| formula | space group | case | functional | remark | result |
|---|---|---|---|---|---|
| sinoite (Si$_{2}$N$_{2}$O) | - | Sc atom occupying a Si lattice site, net spin 1 μB at charge 0 and 0 μB at charge -1 | DD-r2SCAN | from an extrapolated curve; such barriers missed their lab check, and real ones can be far lower | classical capture barrier from the configuration-coordinate curves (hole capture at charge -1) 0.16 eV |
| Nb at an Ti site in a-Ti$_{38}$B$_{25}$N$_{37}$ | - | mean over sites | RPBE on r2SCAN geometries | not checked against measurements; a learned potential made the glass; the electronic state varies in some hops; sites were chosen for an easy hop of the host's atom | barrier to hop into a neighbouring Ti vacancy 1.56 eV; activation energy of the vacancy hop relative to Ti's own (barrier difference less binding) 0.42 eV |
| Si | - | Cr interstitial next to Zn on a lattice site, net spin 3 μB at charge +1 and 4 μB at charge 0 | r2SCAN meta-GGA | such barriers missed their lab check, and real ones can be far lower | Marcus capture barrier (electron capture at charge +1) 0.64 eV; Marcus capture barrier (hole capture at charge 0) 0.18 eV |
| WC | P-6m2 | vacancy-mediated Pt diffusion, on W's site, paired with a vacancy of W | r2SCAN meta-GGA | - | Bader charge of Pt (at the transition state) 0.11 e; magnetic moment of Pt (at the transition state) 0 μB; relaxation volume (at the transition state) 1.2 Å³; shortest Pt-C distance (at the transition state) 2.23 Å; shortest Pt-W distance (at the transition state) 2.82 Å |